DFT results

Crystal & Symmetry & System & Functional & Result & experiment \\
\hline
monoclinic ordered In0.5Ga0.5N & Cm, no. 8 & uniaxial strain ∥ [001]: -0.5% & SevenNet-l3i5 (machine-learned potential) & atomic volume 13.8 Å3/atom & - \\
wurtzite GaAs & P63mc & - & CHGNet 0.3.0 (machine-learned potential) & relative energy vs. the sphalerite-type polymorph 0.72 meV/atom & - \\
monoclinic Ge3Sn2SiN8 & Pm, no. 6 & - & PET-OMat-S (machine-learned potential) & frequency of the lowest Γ-point optical mode (negative values denote imaginary frequencies) 83.53 cm^-1 & - \\
tetragonal Ti4NbN5 & I4/m, no. 87 & - & PET-OMat-S (machine-learned potential) & isotropic shear modulus μ (Hill approximation) 151.1 GPa; E_VRH 383.5 GPa; C11 508.3 GPa; C12 171.3 GPa; C13 145.1 GPa; C33 549.3 GPa & - \\
tetragonal WGeSi & I4mm, no. 107 & (001) biaxial strain, ε = -1.5% & PET-MAD-S 1.6 (machine-learned potential) & atomic volume 13.9 Å3/atom & - \\
cubic NaTaO3 & Pm-3m & +2% biaxial strain in the (001) plane & GW (G₀W₀@PBE) & calculated Eg^dir 4.243 eV & unstrained NaTaO3 (orthorhombic, Pnma): band gap 4.1 eV (direct) \\
FeS & - & 2D sheet, uniaxial ΔL/L0 = -1.5% along the in-plane direction orthogonal to a shortest lattice vector & DFT (PBEsol) & calculated band-gap energy 0.00 eV & - \\
orthorhombic Si3C2 & Imm2, no. 44 & - & LAK & calculated band-gap energy 0.00 eV & - \\